Calculated properties

LaCuCoGe2 (space group I-4m2)
functional: LDA
net magnetic moment: 0.16 μB/atom

Mo4FeCoB4 (space group P4/m)
functional: PBE
net magnetic moment: 0.20 μB/atom

MoFeGa2Ge2 (space group P-4m2), uniaxial strain ε = +0.8% along [100]
functional: LDA
net magnetic moment: 0.33 μB/atom

Ru2FePb (space group Fm-3m)
functional: AM05
net magnetic moment: 1.05 μB/atom

Fe2Pt3Ni (space group P2/m), shear strain of +1.5% between the [001] and [010] directions
functional: PBE
net magnetic moment: 1.30 μB/atom

Ti2CoCu (space group P4/mmm)
functional: vdW-DF-C09
net magnetic moment: 0.00 μB/atom

ordered MnSe0.25Te0.75 (space group P4mm), (001) plane strained biaxially by +0.5%
functional: r2SCAN+rVV10
net magnetic moment: 0.00 μB/atom

ordered CoGe0.4Si0.6 (space group P4/mmm), at 4 GPa
functional: PBEsol
net magnetic moment: 0.25 μB/atom

CrVO2S2 (space group Cmmm)
functional: PBE
net magnetic moment: 0.49 μB/atom

Ti3VO8 (space group Immm), uniaxial strain ε = +0.5% along [010]
functional: PBE
net magnetic moment: 0.08 μB/atom

Fe3CoPtNi (space group P3m1), -2.25% biaxial strain in the (0001) plane
functional: PBE
net magnetic moment: 1.67 μB/atom

CrFePtNi (space group Pmm2), (100) plane strained biaxially by +0.75%
functional: PBEsol
net magnetic moment: 0.00 μB/atom

Mn2HgSn (space group Pmmm), (100) plane strained biaxially by +1.5%
functional: PBE
net magnetic moment: 0.00 μB/atom

LaCo2As4 (space group Fddd)
functional: PBE
net magnetic moment: 0.16 μB/atom

rhombohedral LiMnO2
functional: PBE
remark: not the ground state
net magnetic moment: 1.00 μB/atom

TiMo2ReS8 (space group P3m1), +3% (0001) biaxial strain, out-of-plane dimension fixed
functional: WC
net magnetic moment: 0.00 μB/atom